When Zr₂PO₂ (P3̄m1) is calculated with r2SCAN meta-GGA, the shear modulus is 87 GPa and the Young's modulus E is 224 GPa.
When the (110) surface plane of MgV₄O₈ (Imm2) is calculated with the study of adsorption in HSE06+D4 (starting from r²SCAN's structures), the HSE06-D4 adsorption energy of OH is 0.13 eV.
We ran DFT (PBEsol) on the (310) surface of Mo3Ir (Pm-3n) and found that its work function φ is 4.51 eV.
We ran r²SCAN+U on Ca2NiV2O9 (P-1) (remark: the magnetic order is undecided) and found that its maximum magnetic moment on an individual atom is 1.09 Bohr magnetons, its magnetic polarization J is 0.07 T and its energy by which FM order is favored over the best competing order is 0.0 meV per magnetic atom.
We ran HSEsol on ScPtAl (Pnma) and found that its density is 8.66 g/cc and its energy relative to competing phases is -90 meV/atom.
We ran r2SCAN meta-GGA on NaLa₂Pt₃As₃ (R3̄c) and found that its density is 9.20 g/cc, its energy relative to competing phases is 37 meV/atom, its cohesive energy (E_coh) is 4.99 eV atom⁻¹ and its density of states at the Fermi level is 0.37 per eV per atom.
When Zn2As2O7 (C2/c) is calculated with QSGW with the vertex, the bandgap Eg (QSGW + vertex) is 6.09 eV and the minimum vertical gap Eg,dir at the vertex-corrected QSGW level is 6.09 eV.
We ran HSE06 hybrid DFT on PbB₂O₄ (lead metaborate) (Pbcn) and found that its calculated minimum direct band gap is 4.92 eV and its calculated fundamental gap including spin–orbit effects is 4.38 eV.
We ran r2SCAN meta-GGA on MgTiPt₆ (Fm3̄m) and found that its ΔHf is -0.81 eV atom⁻¹.
When the (120) surface of RbTiO3 (P-1) is calculated with r2SCAN meta-GGA, the surface energy γ is 0.40 J/m2.
We ran r2SCAN meta-GGA on Zr3AsSe (Pnma) and found that its calculated electronic band gap is 0.00 eV.
When ZrVSi (P4/nmm) (element: Zr) is calculated with r²SCAN, with a core hole, the average Zr 3d5/2 binding energy (core-hole method) is 178.61 eV and the ΔEB of Zr 3d5/2 (max − min over sites) is 0.00 eV.
When Na₂Si₆O₁₃ (P2₁) is calculated with HSE06 hybrid DFT, the calculated minimum direct band gap is 6.80 eV.
When the (202̄1) surface plane of LiTa₂S₆ (P3̄1m) is calculated with r²SCAN+D4, the work function φ is 5.86 eV.
We ran r2SCAN meta-GGA on CdTi4(AsO4)6 (R-3) and found that its optical dielectric constant calculated with r2SCAN is 3.82.
When KPt₂ (P6/mmm) is calculated with r²SCAN+rVV10, the ΔHf is 0.16 eV atom⁻¹.